Q: What does r²SCAN give for the (10-10) surface plane of O₉Sc₂Se₃ in P6₃/m?
A: The γ_surf is 0.51 J m-2.

Q: What does r²SCAN give for the (001) surface plane of Ca₃Cl₂O₄Si in P2₁/c?
A: The γ_surf is 0.63 J m-2.